Computed values

methylated a-SiO<sub>2</sub> slab modeling SiOCH, bearing 2.8 Si-CH<sub>3</sub> groups and 1.4 OH groups per nm², dichlorobis(cyclopentadienyl)hafnium adsorbed, 1.45 nm² supercell by transition-state theory on ωB97M-V//r2SCAN+rVV10 (remark: not checked against measurements; one patch of a glass that a learned potential made; the slab may have a lower form) → molecular desorption activation energy from the local Arrhenius slope at 250 °C 0.86 eV, log10 k<sub>des</sub> (k<sub>des</sub> in s⁻¹) for desorption of the intact molecule at 150 °C 8.0, log10 k<sub>des</sub> (k<sub>des</sub> in s⁻¹) for desorption of the intact molecule at 250 °C 10.0, log10 k<sub>des</sub> (k<sub>des</sub> in s⁻¹) for desorption of the intact molecule at 350 °C 11.3, log10 k<sub>des</sub> (k<sub>des</sub> in s⁻¹) for desorption of the intact molecule at 450 °C 12.2
anatase TiO<sub>2</sub>(001) hydroxylated to 4.7 terminal OH groups/nm², surface Ti atom (bonded to 6 O; 1.5 Å below the adsorbate-free surface's top heavy atom) beside the adsorbed product of the step O-TiCl3* + H2O → O-TiCl2(OH)* + HCl (earlier: TiCl4 binds at O-H and loses Cl as HCl), θ = 0.78 nm⁻² by HSE06 ΔSCF on r2SCAN+rVV10 geometries (remark: its lab check passed, but had no case like this; the real surface's full reconstruction is left out; the product may have lower forms; less sure for a transition metal in a compound) → Ti 2p3/2 core-level shift with respect to the substrate line 0.09 eV
an O vacancy holding two H in amorphous In-Ga-Zn oxide (In:Ga:Zn = 2:3:1), Fermi level at the conduction band minimum, against ½O2 and ½H2 by HISS (remark: a learned potential made the glass; not checked against measurements) → σ(E<sub>f</sub>) over sites, q = +2 0.56 eV, σ(E<sub>f</sub>) over sites, q = 0 0.45 eV
GaAs (No. 216), under hydrostatic tension by r2SCAN meta-GGA (remark: not checked against measurements) → ideal hydrostatic tensile strength (first maximum of the true stress) 11.1 GPa, mean linear engineering strain corresponding to the ideal strength 14 %, σ<sub>ideal</sub>/(3B) 0.051
O vacancy with added 2 H near the interface of SiO2 on the polar faces of 4H-SiC, 0.9 Å deep in amorphous SiO<sub>2</sub> measured from interface 1, SiO<sub>2</sub> on the (0001) Si face of 4H-SiC by HSE06 hybrid DFT (remark: one site in one model; not checked against measurements) → passivation reaction energy referenced to H<sub>2</sub> molecules, with the Fermi level at midgap of 4H-SiC (negative = exothermic) -0.10 eV
dissociation of Al(iPr-AMD)(CH<sub>3</sub>)<sub>2</sub>* into Al(CH<sub>3</sub>)<sub>2</sub>* and iPr-AMD* on the Al/Co-terminated CoAl(110) surface, iPr-amd: N,N'-diisopropylacetamidinate by optB88-vdW//rev-vdW-DF2 (remark: this method puts whole depositions too far uphill) → reaction energy relative to isolated adsorbed species, without coadsorbate interactions -0.15 eV
aqueous cleavage of the Si-O bond of Si(OH)2F-OSi(OH)3 (a cluster model of SiO2) by water (helped by NH4⁺), 3 extra explicit H2O, [etchant] = 1 M, associative pathway by ωB97M-V/SMD//B3LYP-D4 (remark: this method missed its lab check) → contribution of the gas-phase electronic energy to Δ‡G at T = 25 °C -49.1 kJ mol⁻¹, continuum solvation term of the activation Gibbs energy ΔG‡ at 25 °C 29.8 kJ mol⁻¹, ZPE contribution to ΔG‡ at 25 °C 12.9 kJ mol⁻¹, finite-temperature enthalpy correction to the Gibbs free energy barrier (without ZPVE) at 25 °C -9.7 kJ mol⁻¹, entropic component of the activation free energy (−TΔS, 25 °C) 76.7 kJ mol⁻¹
a single Cu adatom at a B step (with a triangular microfacet) of Cu(111) by RPBE (remark: the same calculation in r2SCAN+rVV10 missed its lab check on metal adatoms) → adsorption energy at the step foot, relative to the free atom (negative = bound) -2.826 eV